DFT results

[DFT-r2SCAN] orthorhombic barium plutonate (remark: the magnetic order is undecided): largest atomic moment = 3.56 μB, magnetisation = 0.55 T, lead of parallel spins over the best other order = 0.0 meV per magnetic atom